Computed values

We ran r2SCAN+U, at 300 K with vibrations on triclinic LaNiO2(O2) (space group No. 2) and found that its finite-temperature volume V at 300 K (r²SCAN+U, vibrations included) is 13.02 A^3/atom.